DFT results

Ir2Mg (P63/mmc, No. 194)
functional: PBEsol with spin–orbit coupling
electron phonon coupling lambda: 0.53
three lowest branches share of lambda: 16 %
superconducting temperature: 1.3 K
superconducting temperature anisotropic: 1.4 K
superconducting temperature by McMillan's formula: 1.5 K
superconducting temperature by Allen and Dynes formula: 1.5 K

BaC2O4·2H2O (P21/c, No. 14)
functional: r²SCAN+rVV10
mean on site force constant (Ba): 107 N/m
mean on site force constant (H): 254 N/m
mean on site force constant (C): 863 N/m
mean on site force constant (O): 451 N/m